Q: What does r2SCAN+U+rVV10 give for MnLiK2Cl6 (P-3m1)?
A: The volume-specific absorption cross-section σ_abs/V of a small sphere in H₂O (400–700 nm) is 2.6 μm²/μm³ and the volume-specific absorption cross-section σ_abs/V of a small sphere in H₂O (700–1350 nm) is 5.9 μm²/μm³.